First-principles data

monoclinic HfO2 (space group P21/c), Ti on Hf's site next to interstitial N, charge +1, C1 symmetry, local vibrational mode: the only one by r2SCAN => fraction of the mode's kinetic energy localized on the defect's N atom 0.53, mode kinetic energy fraction on O at 1.43 Å from the defect's N 0.29, mode kinetic energy fraction on O at 1.47 Å from the defect's N 0.14
InGaZnO4 (space group P2/m), Si on Ga's site next to Si on Ga's site, Ga and Zn ordered in rows, charge +2, Ci but nearly C2h symmetry, local vibrational mode: the 7th highest of 8 by r2SCAN => proportion of the vibrational mode's kinetic energy carried by an O neighbour 1.62 Å away from the Si of the defect (greater share of 2 such neighbours) 0.06, fraction of the mode's kinetic energy on an O atom 1.62 Å from the defect's Si (smaller fraction of 2 such atoms) 0.04
HfZrO₄ (HZO) (space group Pc, No. 7), Si(Hf)–v(Zr) center, polar orthorhombic phase, Hf and Zr in alternate (001) planes, charge -4, C1 symmetry, local vibrational mode: the 2nd highest of 4, mainly a stretch of O-Si by r2SCAN => mode kinetic energy fraction on O at 1.63 Å from the defect's Si 0.52, fraction of the mode's kinetic energy localized on the defect's Si atom 0.33, mode kinetic energy fraction on O at 1.58 Å from the defect's Si 0.06, mode kinetic energy fraction on O at 1.68 Å from the defect's Si 0.03
beta-gallium oxide, C(O)–C(O) center, charge +2, at a 3-fold site of O, C1 symmetry, local vibrational mode: the only one, mainly a stretch of C-C by r2SCAN => E_kin(atom)/E_kin(mode) for the other of the two C atoms in the defect 0.51, kinetic energy distribution (KED) fraction for one of the two C atoms in the defect 0.49
diamond cubic silicon, C(Si)–Coᵢ center, charge 0, C2v symmetry, local vibrational mode: the 2nd highest of 3 found about its light atoms by r2SCAN (remark: further local modes may be missing) => fraction of the mode's kinetic energy localized on the defect's C atom 0.81, mode KE fraction on one Si at 1.98 Å from defect C (higher of 2 values) 0.10, lower of the kinetic energy distribution (KED) fractions for the 2 silicon atoms 1.98 Å from the defect's carbon 0.03, mode KE fraction on one Si at 1.99 Å from defect C (higher of 2 values) 0.02, lower of the kinetic energy distribution (KED) fractions for the 2 silicon atoms 1.99 Å from the defect's carbon 0.02, angle between ⟨111⟩ and the displacement of the defect C atom 3 °
alpha-quartz silica (space group P3₂21, No. 154), B(Si)–Cuᵢ center, charge +1, C1 symmetry, local vibrational mode: the 3rd highest of 3, in a phonon gap by r2SCAN => fraction of the mode's kinetic energy localized on the defect's B atom 0.21, normalized kinetic energy distribution (KED) weight of the Si atom contributing most to the mode out of 3 nearby 0.15, normalized kinetic energy distribution (KED) weight of the Si atom contributing 2nd most to the mode out of 3 nearby 0.15, mode kinetic energy fraction on O at 1.41 Å from the defect's B 0.13, mode kinetic energy fraction on O at 1.39 Å from the defect's B 0.10, mode kinetic energy fraction on O at 1.54 Å from the defect's B 0.07
cubic yttrium oxide (space group Ia3̄, No. 206), Al(Y)–Hᵢ center, charge +1, C1 symmetry, local vibrational mode: the 5th highest of 6, mainly a stretch of O-Al by r2SCAN (remark: the structure may be metastable in r2SCAN; may lie within the host's longitudinal optical band) => mode kinetic energy fraction on O at 1.83 Å from the defect's Al 0.22, fraction of the mode's kinetic energy localized on the defect's Al atom 0.20, kinetic energy fraction of the mode localized on an O atom near the defect 0.12, mode kinetic energy fraction on O at 1.85 Å from the defect's Al 0.03, mode kinetic energy fraction on O at 1.82 Å from the defect's Al 0.03
4H-silicon carbide (space group P6₃mc, No. 186), B(Si)–Fᵢ center, 4H polytype, charge 0, Cs symmetry, local vibrational mode: the 2nd highest of 4, mostly of atoms other than the defect's F and B, in a phonon gap by r2SCAN (remark: the structure may be metastable in r2SCAN) => mode KE fraction on one C at 1.71 Å from defect B (higher of 2 values) 0.33, lower of the kinetic energy distribution (KED) fractions for the 2 carbon atoms 1.71 Å from the defect's boron 0.27, fraction of the mode's kinetic energy localized on the defect's B atom 0.09
2H-tungsten diselenide, N(Se)–Ta(W) center, 2H polytype, at the measured lattice, charge -1, Cs symmetry, local vibrational mode: the 2nd highest of 4 by r2SCAN => fraction of the mode's kinetic energy localized on the defect's N atom 0.94, inclination to the c axis of the motion of the nitrogen atom in the defect 9 °
2H-molybdenum disulfide (space group P6₃/mmc, No. 194), Nb(Mo)–Hᵢ center, 2H polytype, at the measured lattice, charge 0, Cs symmetry, local vibrational mode: the 3rd highest of 3, a bend or wag of H across its bond to S by r2SCAN (remark: the structure may be metastable in r2SCAN; may lie within the host's longitudinal optical band) => fraction of the mode's kinetic energy localized on the defect's H atom 0.68, mode kinetic energy fraction on S at 1.36 Å from the defect's H 0.23, inclination to the c axis of the motion of the hydrogen atom in the defect 90 °
rutile tin dioxide, v(Sn)–Hᵢ center, charge -3, C1 but nearly Cs symmetry, local vibrational mode: the 2nd highest of 3 found about its light atoms, a bend or wag of H across its bond to O by r2SCAN (remark: further local modes may be missing) => fraction of the mode's kinetic energy localized on the defect's H atom 0.88, mode kinetic energy fraction on O at 0.98 Å from the defect's H 0.11, inclination to the c axis of the motion of the hydrogen atom in the defect 61 °
bixbyite In2O3 (space group Ia-3), N on O's site next to Si on In's site, charge 0, C1 symmetry, local vibrational mode: the 7th highest of 7 found about its light atoms, mostly of atoms other than the defect's N and Si, in a phonon gap by r2SCAN (remark: the structure may be metastable in r2SCAN; may lie within the host's longitudinal optical band) => mode kinetic energy fraction on In at 2.20 Å from the defect's N 0.02